First-principles data

When Nb₅Mo₃ (P4/mmm, tetragonal) (+2% biaxial strain in the (100) plane) is calculated with DFT (LDA), the density of states within about 0.2 eV of the Fermi level is 0.828 states/eV per atom.

We ran DFT-r2SCAN on RuB2 (Pmmn) (-0.5% biaxial strain in the (010) plane) and found that its density of states within about 0.2 eV of the Fermi level is 0.185 states/eV per atom, its Drude plasma energy (mean over directions) is 3.665 eV, its resistivity times mean free path, ρλ (mean over directions) is 19.94 10⁻¹⁶ Ω m², its energy relative to the unstrained cell is 0.899 meV/atom and its mean in-plane stress, positive in tension is -3.245 GPa.

When Ta3TiC2Sn2 (P3m1) is calculated with DFT-PBEsol (remark: doubtful: the average over energy may be far from the value at the Fermi level itself, and can even change the other way), the density of states within about 0.2 eV of the Fermi level is 0.493 states/eV per atom.

We ran WC on AuPt₂ (P3̄m1, trigonal) (on the lattice of IrPt2) and found that its density of states within about 0.2 eV of the Fermi level is 1.192 states/eV per atom and its mean Fermi velocity is 4.143 10⁵ m/s.

We ran DFT-r2SCAN on NbIr3 (Pm-3m) (+3% uniaxial strain along [111], other dimensions held) and found that its density of states within about 0.2 eV of the Fermi level is 0.365 states/eV per atom, its mean Fermi velocity is 6.312 10⁵ m/s, its energy relative to the unstrained cell is 26.55 meV/atom and its uniaxial stress, positive in tension is 18.33 GPa.

When Ti3MoSi2 (Cmmm) is calculated with DFT-r2SCAN, the density of states within about 0.2 eV of the Fermi level is 0.801 states/eV per atom, the Drude plasma energy (mean over directions) is 3.545 eV and the resistivity times mean free path, ρλ (mean over directions) is 12.49 10⁻¹⁶ Ω m².

We ran DFT-PBEsol on L10 PdCu and found that its density of states within about 0.2 eV of the Fermi level is 0.984 states/eV per atom and its mean Fermi velocity is 3.056 10⁵ m/s.

When V₄GaSiN₂ (P6̄m2, hexagonal) is calculated with MS2, the density of states within about 0.2 eV of the Fermi level is 0.824 states/eV per atom.

We ran DFT-r2SCAN on ScAu₅ (F4̄3m, cubic) and found that its density of states within about 0.2 eV of the Fermi level is 0.560 states/eV per atom.

When L12 Pt₃In is calculated with MS-B86bl, the density of states within about 0.2 eV of the Fermi level is 0.724 states/eV per atom and the mean Fermi velocity is 3.985 10⁵ m/s.

When TiNbVW (F-43m) (at 4.5 GPa) is calculated with DFT-HSE06, the density of states within about 0.2 eV of the Fermi level is 1.260 states/eV per atom and the mean Fermi velocity is 4.740 10⁵ m/s.

When Nb2Pd3 (Immm) (-3% uniaxial strain along [010]) is calculated with WC, the density of states within about 0.2 eV of the Fermi level is 0.732 states/eV per atom.

When W (Cccm, orthorhombic) is calculated with rev-vdW-DF2, the density of states within about 0.2 eV of the Fermi level is 0.986 states/eV per atom.

We ran DFT-r2SCAN on ZrRhNiGa (F4̄3m, cubic) and found that its density of states within about 0.2 eV of the Fermi level is 0.720 states/eV per atom and its mean Fermi velocity is 3.673 10⁵ m/s.

We ran DFT (LDA) on HfTaAl (Ima2, orthorhombic) (on the lattice of HfTaGa) and found that its density of states within about 0.2 eV of the Fermi level is 0.510 states/eV per atom.

We ran DFT-r2SCAN on CdSn4Te5 (I4) and found that its density of states within about 0.2 eV of the Fermi level is 0.073 states/eV per atom.

When Ge₅C (P3m1, trigonal) is calculated with GFN1-xTB (tight binding), the density of states within about 0.2 eV of the Fermi level is 0.118 states/eV per atom.

We ran DFT-PBEsol on Ti₃AuRh₂ (P4/mmm, tetragonal) and found that its density of states within about 0.2 eV of the Fermi level is 1.278 states/eV per atom, its spin polarisation near the Fermi level is 0.08 %, its shear modulus (Hill average) is 51.27 GPa, its Young's modulus (Hill average) is 140.9 GPa, its elastic constant C11 is 248.3 GPa and its elastic constant C12 is 138.8 GPa.

We ran DFT-HSE06 on RbSrMg4 (F-43m) (on the lattice of BaSrMg4) (remark: doubtful) and found that its density of states within about 0.2 eV of the Fermi level is 0.780 states/eV per atom.

When RaNiBr6 (R-3m) (on the lattice of RaPdBr6) is calculated with DFT-r2SCAN, the density of states within about 0.2 eV of the Fermi level is 0.335 states/eV per atom.

We ran DFT-PBEsol on MgRuNiAl (F-43m) and found that its density of states within about 0.2 eV of the Fermi level is 0.397 states/eV per atom, its mean Fermi velocity is 5.833 10⁵ m/s, its shear modulus (Hill average) is 87.65 GPa, its Young's modulus (Hill average) is 221.5 GPa, its elastic constant C11 is 246.5 GPa and its elastic constant C12 is 110.9 GPa.

When IrCo₄ (R3̄m, rhombohedral) is calculated with DFT-PBEsol, the density of states within about 0.2 eV of the Fermi level is 1.309 states/eV per atom, the spin polarisation near the Fermi level is -34.06 %, the shear modulus (Hill average) is 129.6 GPa, the Young's modulus (Hill average) is 330.9 GPa, the elastic constant C11 is 472.0 GPa and the elastic constant C12 is 167.4 GPa.

When Y₂TiInN (P4/mmm, tetragonal) is calculated with rev-vdW-DF2, the density of states within about 0.2 eV of the Fermi level is 0.651 states/eV per atom, the spin polarisation near the Fermi level is 16.08 % and the largest spin moment on one atom is 0.769 μB.

We ran DFT-HSE06 on La₂PdAl₆ (P3̄m1, trigonal) and found that its density of states within about 0.2 eV of the Fermi level is 0.475 states/eV per atom.

When ordered Ti₀.₇₅Zr₀.₂₅Ru (Pmmm, orthorhombic) is calculated with DFT-r2SCAN, the density of states within about 0.2 eV of the Fermi level is 0.254 states/eV per atom.

We ran DFT-PBEsol on Nb3Mn (Cmmm) and found that its density of states within about 0.2 eV of the Fermi level is 1.044 states/eV per atom, its mean Fermi velocity is 3.870 10⁵ m/s, its shear modulus (Hill average) is 57.32 GPa, its Young's modulus (Hill average) is 156.8 GPa, its Poisson's ratio (Hill average) is 0.368 and its longitudinal speed of sound in a polycrystal is 5.592 km/s.

We ran DFT-r2SCAN on Nb₂Cu₃ (Immm, orthorhombic) and found that its density of states within about 0.2 eV of the Fermi level is 0.694 states/eV per atom.

We ran BEEF-vdW on antiperovskite Lu₃InN (Pm3̄m, cubic) and found that its density of states within about 0.2 eV of the Fermi level is 0.410 states/eV per atom.

We ran DFT-HSE06 on WTaAl₆ (C2/m, monoclinic) and found that its density of states within about 0.2 eV of the Fermi level is 0.322 states/eV per atom.

We ran DFT (LDA) on Ti2V2GeSi (P4mm) and found that its density of states within about 0.2 eV of the Fermi level is 0.550 states/eV per atom.

We ran r²SCAN+rVV10 on TaWRu₄Pt₂ (I4/mmm, tetragonal) and found that its density of states within about 0.2 eV of the Fermi level is 0.508 states/eV per atom.

We ran DFT-HSE06 on Pd₅SnGe (P4/mmm, tetragonal) and found that its density of states within about 0.2 eV of the Fermi level is 0.138 states/eV per atom.